Simulation summary

an N dangling bond (backed by two Si) near the interface of SiO2 on Si3N4 (model 2), 1.2 Å into the amorphous Si3N4 from interface 2 | HSE06 hybrid DFT (remark: one site in one model; the glass itself may hold the carrier; this method missed its lab check; includes rebonding) | vertical level above valence band of amorphous Si3N4 (charge +1 to 0): 3.97 eV | relaxation energy after the vertical transition (charge +1 to 0): 3.86 eV | mass-weighted displacement ΔQ between the charge states (+1/0): 3.2 amu^½ Å